compound; case; method; remark; result
hydroxylated alpha-Al₂O₃ (0001) carrying 15.3 × 10¹⁴ bridging OH/cm²; loss peak (mostly the O-H stretch of hydrogen-bonded OH bonded to two Al) in the infrared difference spectrum (after less before, reacting groups only, field normal to the surface, 20 cm-1 line width) of the step O-H* + O-SiMe2(NMe2)* → (O)2SiMe2* + HNMe2 (earlier: SiMe2(NMe2)2 binds at O-H and loses NMe2 as HNMe2), A_cell = 1.4 nm²; r2SCAN+rVV10; "not checked against measurements; the product may have lower forms"; IR int. loss (normalized per cell, height-matched single line) 500 km/mol
inward diffusion of O at the Mo/Si-terminated tetragonal MoSi2(110) surface; the most weakly bound atom of an adsorbed layer of 5.6 O atoms/nm² (3 per cell), with the others left on the surface, from its most stable site up to 2.15 Å deep to that 2.15 to 4.3 Å deep; RPBE + harmonic transition-state theory on rescaled rev-vdW-DF2 geometries and vibrations; "not checked against measurements; metastable, as a structure with another adatom moved lies lower"; "common logarithm of the first-order rate constant (s⁻¹) at 200 °C -16.0; common logarithm of the first-order rate constant (s⁻¹) at 300 °C -10.9; common logarithm of the first-order rate constant (s⁻¹) at 400 °C -7.4"
4H-silicon carbide; Ti–N complex (Ti_Si–Nᵢ), 4H polytype, charge +2, spin 1/2, on the quasi-cubic site of Si, about Cs symmetry, nucleus: C with 3 Si at 1.85 to 1.87 Å and 1 Ti at 1.96 Å, 2.71 Å from the atom with the most spin, mean of 2 alike; HSE06 hybrid DFT; -; "principal ¹³C hyperfine coupling constant of smallest magnitude 7.04 MHz; principal ¹³C hyperfine coupling constant of intermediate magnitude 7.46 MHz; ¹³C hyperfine tensor eigenvalue with the largest absolute value 18.4 MHz; core-polarization contribution to the ¹³C isotropic hyperfine coupling constant -3.43 MHz"
hydroxylated (1̄11) face of monoclinic-phase ZrO₂ bearing 4.5 bridging OH groups per square nanometer; C atom (bonded to 2 H, C and Zn, and to Zr of the surface) of intact adsorbed ZnEt2, adsorption density 0.75 nm⁻²; HSE06 ΔSCF on r2SCAN+rVV10 geometries; "its lab check passed, but had no case like this; a bond of the surface opens"; BE(C 1s) relative to E_vac of the surface prior to adsorption (single-line experimental calibration) 288.28 eV
BaZrO₃ perovskite with 2 Y on Ba sites and 1 barium vacancy per 8 f.u.; lowest-energy supercell configuration found, free of stress, orthorhombic Pmm2, pseudocubic cell edges a ≤ b ≤ c, single domain at 0 K, clamped cell; DFT (PBEsol); "not checked against measurements; the cell is polar, so this may be a frozen ferroelectric's response"; "c-axis large-signal dielectric constant κ for a ±1 MV/cm field swing 35.1; electric-field-induced polarisation in the c direction at 1 MV/cm 3.02 μC/cm²; energy stored per unit volume in a 1 MV/cm field parallel to c 1.51 J/cm³"
perovskite-phase BaTiO₃ with Pb occupying 2 of the Ba sites in 8 formula units; one SQS model, zero stress, Cm phase, pseudocubic setting a ≤ b ≤ c, monodomain state at 0 K, mechanically clamped; r2SCAN+rVV10 with PBEsol's Born charges and ε∞; "this method missed its lab check; the cell is polar, so this may be a frozen ferroelectric's response"; "orientationally averaged static dielectric constant 119; static dielectric constant along a 159; static εr along b 159; static dielectric constant along c 41.0"
a-In–Ga–Zn–O with cation ratio In:Ga:Zn = 1:3:6; "Zn atom (bonded to 4 O; 3.90 Å from the defect) at an O vacancy (charge +2; the missing O was bonded to 1 Ga and 2 Zn; nearest metals Zn at 1.8 Å, Ga at 2.4 Å, Zn at 2.5 Å, Zn at 2.7 Å and Ga at 2.8 Å)"; HSE06 on r2SCAN geometries; "such values missed their lab check; a learned potential made the glass; includes a lasting rearrangement of the glass; the sign means little, as η is near 1"; QCC C_Q for Zn-67 -18.9 MHz
a-In–Ga–Zn–O with cation ratio In:Ga:Zn = 3:2:1; O atom (bonded to 1 In, 2 Ga and 1 Zn at 1.88 to 2.25 Å), quenched structure 5, no defects; HSE06 on r2SCAN geometries; "such values missed their lab check; a learned potential made the glass"; C_Q(¹⁷O) 3.88 MHz
a Si dangling bond (backed by two Si and one O) near the interface of HfO2 on Si(001); 0.6 Å into the Si from interface 2, the lower (001) face of Si against HfO2, total charge 0, reaction: Si• + H2 → Si-H + H; LC-ωPBE; "one path at one site in one model; the same calculation in HSE06 missed its lab check"; total-energy change from separated reactants to separated products 0.83 eV
amorphous In-Ga-Zn oxide (In:Ga:Zn = 1:1:4); "Zn atom (bonded to 4 O; 3.27 Å from the defect) at interstitial H (charge -1; as a hydroxyl; nearest metals Zn at 2.5 Å, Zn at 2.5 Å, In at 2.7 Å, Zn at 2.7 Å and Zn at 2.8 Å)"; r2SCAN meta-GGA; "such values missed their lab check; a learned potential made the glass; metals trap two of the electrons, and in HSE06 such forms are almost never as stable as charge +1; includes a lasting rearrangement of the glass"; "QCC C_Q for Zn-67 11.2 MHz; EFG asymmetry parameter η 0.33"
As dangling-bond centre with one As, one Ga and one In neighbour near the interface of Al₂O₃ and As-terminated In₀.₅Ga₀.₅As(001); 1.3 Å into the In0.5Ga0.5As from interface 1, the upper As-terminated (001) face of In0.5Ga0.5As against Al2O3, total charge -1, reaction: As-H → bare As + H in a nearby bond; r2SCAN meta-GGA; "one path at one site in one model; the bonds that change differ from those named; an end point may not be fully relaxed; may include a change elsewhere in the stack; more than one step, with one saddle converged; not checked against measurements"; energy of the transition state relative to the neutral passivated site alone and an electron at the conduction edge of In0.5Ga0.5As 1.35 eV
cubic yttria; N–Si complex (N_O–Si_Y), charge -1, spin 1/2, on the Y site with 6 O at a mean 2.28 Å, about C1 symmetry, nucleus: Y with 6 O at 2.22 to 2.78 Å, 3.89 Å from the atom with the most spin; HSE06 hybrid DFT; "hardly checked against measurements for such a metal; this charge is never the stable one; the orbital term is left out, and may be large; the isotropic part lacks core polarization"; "isotropic part of the ⁸⁹Y hyperfine tensor -67.5 MHz; ⁸⁹Y dipolar hyperfine coupling constant T (A∥ = A_iso + 2T) -5.24 MHz"
GaP(110), otherwise clean; reaction Cl* + H* → HCl(g) (recombinative desorption) at two bonded surface atoms (Ga-Cl and P-H), lateral cell size 1.25 nm²; HSE06-D3(BJ)//r2SCAN+rVV10; r2SCAN+rVV10 missed its lab check on barriers; "barrier height ΔE‡ 1.54 eV; backward activation energy from the adsorbed product complex 0.31 eV; overall barrier for reaction and desorption, taken as the largest uphill energy difference from any earlier to any later state 1.62 eV"
Ga₂O₃ in the amorphous phase; "O atom (bonded to 3 Ga; 2.60 Å from the defect) at interstitial H (charge -1; as H on metal; nearest metals Ga at 1.6 Å, Ga at 2.3 Å, Ga at 3.0 Å, Ga at 3.1 Å and Ga at 3.2 Å)"; r2SCAN meta-GGA; "not checked against measurements; a learned potential made the glass; usually not the lowest form at this charge; without the cell's charged background, about 0.2 eV higher per unit of positive charge; with the core hole its sign may differ"; "initial-state O 1s core-level binding energy shift relative to the O average in the defect-free film -0.39 eV; initial-state chemical shift of the O 1s XPS binding energy from the same atom's defect-free value -0.54 eV"
diffusion of the Si vacancy along the Σ3 (112)[1-10] symmetric tilt grain boundary in fluorite CoSi2; -; DFT (PBEsol); not checked against measurements; defect segregation energy with respect to bulk CoSi₂ (negative = bound) -0.81 eV
pristine rutile GeO₂(110); etch step CF4(g) → CF3 (on 1 O) + F (on 1 Ge) (CF4 breaking its C-F bond), 1.07 nm² slab model; r2SCAN+rVV10; sensitive to the slab's thickness; Δμz per cell (surface with adsorbed products − initial surface, z pointing out of the surface) -0.10 e Å